With HSEsol, we obtain for HfMoS3Te in P3m1 (+0.8% biaxial strain in the (0001) plane) a near-Fermi-level density of states (DOS, window half-width ≈ 0.2 eV) of 0.234 states/eV per atom.

Calculations on Fr2YInI6 in Fm-3m with r2SCAN yield a lattice parameter along the a axis of 12.67 Å, a ρ_calc of 4.605 g/cm³ and a ⟨d_NN⟩ of 3.342 Å.

With r2SCAN+rVV10, we obtain for Fr2NbOF5 in I4mm (-4.5% uniaxial deformation along [100]) a total energy per atom referenced to zero strain of 2.251 meV atom⁻¹ and a uniaxial stress (tension positive) of -0.745 GPa.

Calculations on Co3Ga in I4/mmm with HSEsol (remark: doubtful: the cell isn't fully relaxed) yield a calculated band-gap energy of 0.00 eV.

With PBEsol, we obtain for ordered CoGa0.5Al0.5 in Fm-3m a volume of 11.3 Å3/atom.

With PET-OMAD-S (machine-learned potential), we obtain for BaSrFe4P4 in Cmmm a Hill-averaged shear modulus G_H of 57.98 GPa, a VRH-averaged elastic modulus E of 143.4 GPa, a max. Γ phonon freq. (computed cell) of 421.6 1/cm, a mixing enthalpy with respect to I4/mmm BaFe2P2 and I4/mmm SrFe2P2 of 9.810 meV atom⁻¹, a ν_H of 0.237 and a polycrystalline longitudinal sound velocity of 5.419 km s⁻¹.

Calculations on Te2As2S in R-3m with PET-OMat-S+D3(BJ) (machine-learned potential) yield an elastic tensor component C44 of 13.83 GPa and a ν_H of 0.275.

With SevenNet-l3i5 (machine-learned potential), we obtain for TiCo2In in Fm-3m a lowest ω_opt(Γ) (< 0 if imaginary) of 89.95 1/cm.